DFT results

At the optB88-vdW//rev-vdW-DF2 level, splitting of chemisorbed Mo(OH)Cl4 into adsorbed MoOCl4 and a hydrogen adatom on Si-terminated Mo5Si3(110) (remark: this method puts whole depositions too far uphill) shows a reaction energy (each species adsorbed separately) of -0.18 eV.